Calculated properties

Compound & Space group & Case & Theory & Formation energy [eV/atom] & experimental value \\
\hline
MnCoSe4 & P2/m & - & DFT-r2SCAN & -0.42 & - \\
Tl2Li10S7 & P3m1 & - & r2SCAN+rVV10 & -1.23 & - \\
NiCoKAs2 & I-4m2 & - & DFT-r2SCAN & -0.41 & - \\
Pb2Cl3F & P2/c & - & DFT-HSE06 & -1.49 & - \\
CaNiBN & P4/nmm & - & DFT-PBE & -0.87 & - \\
AgI (silver iodide) & P3m1 & - & HSEsol & -0.32 & AgI (iodargyrite, P63mc): formation enthalpy -61.8 kJ/mol (298 K) \\
VWB2 & Amm2 & - & DFT-PBE & -0.66 & - \\
CuLaSrO4 & I4mm & - & DFT-r2SCAN & -2.50 & - \\
vacancy-ordered double perovskite cesium hexachlorostannate & - & - & DFT-PBE & -1.57 & - \\
PaCe & I41/amd & - & DFT-r2SCAN & 0.07 & - \\
AgNiF3 & Pnma & - & r2SCAN+U & -1.87 & - \\
MgKI3 & R-3 & - & r2SCAN+rVV10 & -1.36 & - \\
CrMn2NaO6 & P63/mcm & - & r2SCAN+rVV10 & -2.17 & - \\
Sr2LaCl7 & P21/m & - & r2SCAN+rVV10 & -2.83 & - \\
Fe2NaO4 & P-1 & - & DFT-r2SCAN & -1.58 & - \\
SnSrBa2Se4 & R-3m & - & r2SCAN+rVV10 & -1.86 & - \\
Pt2YLi2As2 & R-3m & - & DFT-r2SCAN & -0.99 & - \\
Zr2BS & R-3m & - & DFT-r2SCAN & -1.36 & - \\
AlLi6Sb3 & Imm2 & - & r2SCAN+rVV10 & -0.64 & - \\
Ra2Bi4O7I2 & P1 & - & r2SCAN+rVV10 & -1.71 & - \\
AlCo3Mn4 & R3m & - & DFT-r2SCAN & -0.25 & - \\
Ir4Cu3CaO12 & Im-3 & - & DFT-r2SCAN & -1.07 & - \\
ReCrO4 & I41md & - & r2SCAN+U & -2.01 & - \\
RbBiF6 (rubidium hexafluorobismuthate) & P312 & - & DFT-HSE06 & -2.26 & - \\
MoTeO6 & R-3 & - & DFT-r2SCAN & -1.45 & - \\
OsHf3C2 & P-3m1 & - & DFT-r2SCAN & -0.73 & - \\
MnCuO3 & R3c & - & DFT-r2SCAN & -1.42 & - \\
RhScB4 & Cmmm & - & DFT-PBE & -0.61 & - \\
NiGeS & Pca21 & - & r2SCAN+rVV10 & -0.44 & - \\
Au3RbS2 & P-3m1 & - & DFT-r2SCAN & -0.53 & - \\
Be2MgN2 & P-3m1 & - & DFT-PBE & -1.03 & - \\
Rb2TiB2O6 & R-3m & ISPIN = 1 & r2SCAN+rVV10 & -2.73 & - \\